Simulation summary

Crystal  Case  Method  Remark  Result
amorphous Ga-Zn-O with Ga:Zn = 5:1  O atom (bonded to 2 Ga and 2 Zn; 3.34 Å from the defect) at an O vacancy (charge 0; the missing O was bonded to 3 Ga; nearest metals Ga at 1.6 Å, Ga at 1.7 Å, Ga at 2.3 Å, Ga at 3.2 Å and Ga at 3.3 Å)  DFT-r2SCAN  such values missed their lab check; a learned potential made the glass; includes a lasting rearrangement of the glass  ¹⁷O QCC (C_Q) -3.50 MHz; quadrupole asymmetry parameter η 0.67
amorphous oxide with a metal composition of In:Ga:Zn = 1:2:1  O atom (bonded to 2 In, 1 Ga and 1 Zn; 2.93 Å from the defect) at interstitial H (charge +1; as a hydroxyl; nearest metals Ga at 2.5 Å, In at 2.7 Å, In at 3.0 Å, Zn at 3.0 Å and Ga at 3.1 Å)  LAK on r2SCAN geometries  such values missed their lab check; a learned potential made the glass  ¹⁷O QCC (C_Q) -2.05 MHz
amorphous oxide with a metal composition of In:Ga:Zn = 5:1:6  O atom (bonded to 1 In and 3 Zn; 3.26 Å from the defect) at interstitial H (charge -1; as H on metal; nearest metals Zn at 1.6 Å, In at 2.6 Å, Zn at 2.7 Å, Ga at 3.1 Å and Zn at 3.1 Å)  DFT-r2SCAN  such values missed their lab check; a learned potential made the glass; usually not the lowest form at this charge; includes a lasting rearrangement of the glass  ¹⁷O QCC (C_Q) 2.84 MHz; quadrupole asymmetry parameter η 0.63
amorphous oxide with a metal composition of In:Ga:Zn = 1:4:1  O atom (bonded to 1 In and 2 Ga at 1.85 to 2.18 Å), defect-free, melt-quenched sample 3  LAK on r2SCAN geometries  such values missed their lab check; a learned potential made the glass  ¹⁷O QCC (C_Q) 5.97 MHz
amorphous oxide with a metal composition of In:Ga:Zn = 1:1:2  O atom (bonded to 1 Ga and 2 Zn; 3.31 Å from the defect) at an O vacancy (charge +2; the missing O was bonded to 2 Ga and 1 Zn; nearest metals Zn at 2.6 Å, Ga at 2.9 Å, Ga at 3.0 Å, Zn at 3.1 Å and Zn at 3.2 Å)  LAK on r2SCAN geometries  such values missed their lab check; a learned potential made the glass; includes a lasting rearrangement of the glass  ¹⁷O QCC (C_Q) 3.90 MHz
amorphous Ga-Zn oxide (Ga:Zn = 1:2)  O atom (bonded to 4 Zn; 3.34 Å from the defect) at interstitial H (charge -1; as a hydroxyl; nearest metals Zn at 2.4 Å, Zn at 2.4 Å, Zn at 2.4 Å, Zn at 2.7 Å and Ga at 2.9 Å)  HSE06 on r2SCAN geometries  such values missed their lab check; a learned potential made the glass; it may ionize in a larger cell; metals trap two of the electrons, and in HSE06 such forms are almost never as stable as charge +1; includes a lasting rearrangement of the glass  ¹⁷O QCC (C_Q) -1.22 MHz
amorphous In-Ga-O with In:Ga = 2:1  O atom (bonded to 3 In; 3.93 Å from the defect) at an O vacancy holding one H (charge +1; as H on metal; the missing O was bonded to 1 In and 2 Ga; nearest metals Ga at 1.9 Å, Ga at 2.5 Å, In at 2.6 Å, In at 2.9 Å and Ga at 3.6 Å)  LAK on r2SCAN geometries  such values missed their lab check; a learned potential made the glass  ¹⁷O QCC (C_Q) 3.80 MHz
amorphous In-Ga-Zn oxide (In:Ga:Zn = 2:1:3)  O atom (bonded to 3 In and 1 Zn at 1.99 to 2.21 Å) (the higher in coupling of 2 such), defect-free, quenched sample 5  r2SCAN with semicore states  such values missed their lab check; a learned potential made the glass  ¹⁷O QCC (C_Q) 0.82 MHz
amorphous oxide with a metal composition of In:Ga:Zn = 3:1:1  O atom (bonded to 3 In and 1 Zn at 2.02 to 2.33 Å), defect-free, melt-quenched sample 5  r2SCAN with semicore states  such values missed their lab check; a learned potential made the glass  ¹⁷O QCC (C_Q) 4.86 MHz
amorphous In-Ga-O with In:Ga = 1:2  O atom (bonded to 2 In and 1 Ga; 3.53 Å from the defect) at an O vacancy (charge +2; the missing O was bonded to 2 In and 1 Ga; nearest metals In at 1.6 Å, Ga at 2.6 Å, In at 2.6 Å, Ga at 3.1 Å and Ga at 3.6 Å)  DFT-r2SCAN  such values missed their lab check; a learned potential made the glass; includes a lasting rearrangement of the glass  ¹⁷O QCC (C_Q) 5.32 MHz; quadrupole asymmetry parameter η 0.38
amorphous Ga-Zn-O with Ga:Zn = 2:1  O atom (bonded to 2 Ga and 1 Zn; 3.18 Å from the defect) at interstitial H (charge -1; as H on metal; nearest metals Ga at 1.5 Å, Ga at 2.6 Å, Ga at 2.8 Å, Ga at 3.1 Å and Zn at 3.1 Å)  LAK on r2SCAN geometries  such values missed their lab check; a learned potential made the glass; usually not the lowest form at this charge; includes a lasting rearrangement of the glass  ¹⁷O QCC (C_Q) 4.17 MHz
amorphous In-Zn oxide (In:Zn = 5:1)  O atom (bonded to 4 In at 2.06 to 2.45 Å), defect-free, quenched sample 3  LAK on r2SCAN geometries  such values missed their lab check; a learned potential made the glass  ¹⁷O QCC (C_Q) 2.12 MHz
amorphous In-Zn oxide (In:Zn = 2:1)  O atom (bonded to 2 In and 2 Zn; 3.51 Å from the defect) at an O vacancy holding one H (charge -1; as H on metal; the missing O was bonded to 3 In and 1 Zn; nearest metals In at 1.9 Å, In at 2.1 Å, In at 2.6 Å, Zn at 2.7 Å and In at 2.9 Å)  HSE06 on r2SCAN geometries  such values missed their lab check; a learned potential made the glass; it may ionize in a larger cell; metals trap two of the electrons, and in HSE06 such forms are almost never as stable as charge +1; the sign means little, as η is near 1  ¹⁷O QCC (C_Q) 2.38 MHz
amorphous In-Ga oxide (In:Ga = 1:5)  O atom (bonded to 3 Ga; 3.05 Å from the defect) at interstitial H (charge -1; as a hydroxyl; nearest metals Ga at 2.3 Å, Ga at 2.6 Å, In at 2.7 Å, Ga at 2.8 Å and Ga at 3.1 Å)  HSE06 on r2SCAN geometries  such values missed their lab check; a learned potential made the glass; metals trap two of the electrons, and in HSE06 such forms are almost never as stable as charge +1  ¹⁷O QCC (C_Q) 5.09 MHz
Ga2O3 in the amorphous phase  O atom (bonded to 3 Ga; 2.68 Å from the defect) (the lower in coupling of 2 such) at an O vacancy with one H 2.5 Å away (charge -1; as H on metal; the missing O was bonded to 3 Ga; the metals nearest to the vacant site are Ga at 1.1 Å, Ga at 1.6 Å, Ga at 2.5 Å, Ga at 3.1 Å and Ga at 3.4 Å)  HSE06 on r2SCAN geometries  such values missed their lab check; a learned potential made the glass; metals trap two of the electrons  ¹⁷O QCC (C_Q) -6.29 MHz
amorphous Ga-Zn-O with Ga:Zn = 1:5  O atom (bonded to 4 Zn; 3.98 Å from the defect) at interstitial H (charge -1; as a hydroxyl; nearest metals Zn at 2.4 Å, Zn at 2.5 Å, Zn at 2.5 Å, Zn at 2.8 Å and Zn at 3.1 Å)  HSE06 on r2SCAN geometries  such values missed their lab check; a learned potential made the glass; it may ionize in a larger cell; metals trap two of the electrons, and in HSE06 such forms are almost never as stable as charge +1  ¹⁷O QCC (C_Q) 1.55 MHz
a-InGaZnO4 (low density, 5.24 g/cc)  O atom (bonded to 1 In, 1 Ga and 1 Zn; 2.25 Å from the defect) at interstitial H (charge +1; as a hydroxyl; nearest metals Ga at 2.4 Å, In at 2.6 Å, Zn at 2.7 Å, Ga at 2.9 Å and Zn at 3.4 Å)  LAK on r2SCAN geometries  such values missed their lab check; a learned potential made the glass  ¹⁷O QCC (C_Q) 4.81 MHz
amorphous In-Ga-Zn oxide (In:Ga:Zn = 10:1:1)  O atom (bonded to 2 In and 2 Zn at 2.02 to 2.26 Å), defect-free, quenched sample 6  r2SCAN with semicore states  such values missed their lab check; a learned potential made the glass; the sign means little, as η is near 1  ¹⁷O QCC (C_Q) -2.06 MHz
amorphous oxide with a metal composition of In:Ga:Zn = 3:1:2  O atom (bonded to 2 In and 2 Zn; 3.62 Å from the defect) at an O vacancy (charge +2; the missing O was bonded to 3 In; nearest metals In at 2.5 Å, In at 2.6 Å, In at 3.0 Å, Zn at 3.2 Å and Zn at 3.4 Å)  HSE06 on r2SCAN geometries  such values missed their lab check; a learned potential made the glass  ¹⁷O QCC (C_Q) -2.45 MHz
amorphous oxide with a metal composition of In:Ga:Zn = 2:1:1  O atom (bonded to 2 In and 1 Ga at 1.86 to 2.19 Å), defect-free, melt-quenched sample 8  r2SCAN with semicore states  such values missed their lab check; a learned potential made the glass  ¹⁷O QCC (C_Q) 3.60 MHz
amorphous oxide with a metal composition of In:Ga:Zn = 1:3:6  O atom (bonded to 1 In and 3 Zn; to 1 In and 2 Zn without the defect; 2.52 Å from the defect) at an O vacancy (charge +2; the missing O was bonded to 1 In and 3 Zn; nearest metals Zn at 2.2 Å, Zn at 2.2 Å, Zn at 2.3 Å, In at 2.4 Å and Zn at 3.0 Å)  DFT-r2SCAN  such values missed their lab check; a learned potential made the glass; includes a lasting rearrangement of the glass  ¹⁷O QCC (C_Q) 4.79 MHz; quadrupole asymmetry parameter η 0.67
amorphous In-Ga oxide (In:Ga = 3:1)  O atom (bonded to 3 In and 1 Ga at 2.08 to 2.29 Å), defect-free, quenched sample 5  r2SCAN with semicore states  such values missed their lab check; a learned potential made the glass  ¹⁷O QCC (C_Q) -3.02 MHz
amorphous oxide with a metal composition of In:Ga:Zn = 3:2:1  O atom (bonded to 2 In, 1 Ga and 1 Zn; 3.18 Å from the defect) at an O vacancy with one H 6.8 Å away (charge +1; as H on metal; the missing O was bonded to 2 In, 1 Ga and 1 Zn; the metals nearest to the vacant site are Zn at 1.9 Å, In at 1.9 Å, Ga at 2.3 Å, In at 2.5 Å and In at 3.4 Å)  DFT-r2SCAN  such values missed their lab check; a learned potential made the glass; includes a lasting rearrangement of the glass  ¹⁷O QCC (C_Q) 2.75 MHz; quadrupole asymmetry parameter η 0.49
amorphous In-Zn-O with In:Zn = 1:2  O atom (bonded to 3 In and 1 Zn at 2.00 to 2.17 Å), defect-free, melt-quenched sample 7  r2SCAN with semicore states  such values missed their lab check; a learned potential made the glass  ¹⁷O QCC (C_Q) 1.53 MHz
amorphous In-Ga-Zn oxide (In:Ga:Zn = 1:3:2)  O atom (bonded to 3 Ga at 1.85 to 1.89 Å), defect-free, quenched sample 8  LAK on r2SCAN geometries  such values missed their lab check; a learned potential made the glass  ¹⁷O QCC (C_Q) 5.66 MHz
amorphous oxide with a metal composition of In:Ga:Zn = 2:3:1  O atom (bonded to 1 In and 2 Ga; 3.95 Å from the defect) at interstitial H (charge -1; as H on metal; nearest metals In at 1.8 Å, Zn at 1.9 Å, Ga at 2.3 Å, In at 2.6 Å and In at 3.5 Å)  LAK on r2SCAN geometries  such values missed their lab check; a learned potential made the glass; usually not the lowest form at this charge; includes a lasting rearrangement of the glass  ¹⁷O QCC (C_Q) 3.19 MHz
amorphous Ga-Zn-O with Ga:Zn = 1:1  O atom (bonded to 2 Ga and 1 Zn; 2.83 Å from the defect) at an O vacancy holding one H (charge +1; as H on metal; the missing O was bonded to 2 Ga and 1 Zn; nearest metals Ga at 1.8 Å, Zn at 2.0 Å, Ga at 2.8 Å, Ga at 3.5 Å and Ga at 3.6 Å)  LAK on r2SCAN geometries  such values missed their lab check; a learned potential made the glass  ¹⁷O QCC (C_Q) 4.74 MHz